Calculated properties

Within PET-OMat-S (machine-learned potential), rhombohedral Sn₂Si₂Ge (space group #160) (-1.6% axial strain in the [0001] direction) is found to have a ΔE vs. the undeformed cell of 2.214 meV/atom and a tension-positive uniaxial stress of -1.652 GPa.
tetragonal MoGeSi (space group #107) was studied in DFT (PBEsol), where its N(E) within ~0.2 eV of EF equals 0.125 states/eV per atom, its isotropic shear modulus μ (Hill approximation) equals 168.2 GPa, its aggregate Young's modulus Y (VRH) equals 393.5 GPa, its direction-averaged ωp equals 2.284 eV, its ωp (basal plane) equals 2.111 eV and its Drude ħω_p (c-axis component) equals 2.594 eV.
monoclinic AlGaInYP₄ (space group #6) was studied in r2SCAN meta-GGA, where its calculated density equals 3.643 g/cm^3, its avg. NN distance rNN equals 2.433 angstrom, its a equals 5.728 angstrom, its b-axis length equals 4.040 angstrom, its c-axis lattice parameter equals 8.359 angstrom and its lattice angle β of the conventional cell equals 90.03 deg.
Within r2SCAN meta-GGA, monoclinic HgNa₂GeSSe₃ (space group #8) is found to have a highest Gamma-point phonon wavenumber of the calculated cell of 363.9 cm^-1.
Within PBE0, BaSeBr (space group Immm) is found to have a calculated direct band gap of 3.590 eV.
omega-titanium (-2.4% axial strain in the [11̄00] direction) was studied in HSE06 hybrid DFT, where its calculated band-gap energy equals 0.0 eV. Experiment gives unstrained Ti (hexagonal) a band gap of 0 eV (a metal, no gap).
monoclinic Au₂N₂C₂SO (space group #6) was studied in rVV10, where its minimum optical phonon frequency ω_min at the Γ point (imaginary modes negative) equals 46.66 cm^-1.
orthorhombic Li₅NBr₂ (space group #71) (under 4 GPa pressure) was studied in DFT (PBEsol), where its minimum optical phonon frequency ω_min at the Γ point (imaginary modes negative) equals 92.44 cm^-1, its ε∞ (isotropic average) equals 4.029 and its long-wavelength index of refraction (isotropic average) equals 2.007.
In4P2AsSb (space group P3m1) was studied in PET-OMAD-S (machine-learned potential) (remark: without LO-TO splitting), where its top zone-centre optical mode equals 309 cm^-1.
tetragonal AlRuMo (space group #107) was studied in r2SCAN meta-GGA, where its volume per atom equals 14 Å^3/atom.
rhombohedral SnCdK₂Br₆ (space group #146) was studied in PET-MAD-S 1.6 (machine-learned potential), where its bulk modulus B0 equals 23 GPa.
monoclinic ZnCu₂SiS₃Se (space group #8) was studied in PET-MAD-S 1.6+D3(BJ) (machine-learned potential), where its bulk modulus B0 equals 82 GPa.
Within vdW-DF-C09, tetragonal SnPt₂Ti₂Si (space group #115) is found to have a hole eff. mass (directional harmonic avg.) of 0.750 m_e.
Within MS1, tetragonal lanthanum vanadate (space group #88) is found to have an E_f of -3.1 eV per atom.
Within DFT-LDA, monoclinic AlGa₃N₃As (space group #8) is found to have a volume per atom of 13 Å^3/atom.
Within r2SCAN meta-GGA, pyrite-type MgSe₂ is found to have an E_f of -1.0 eV per atom.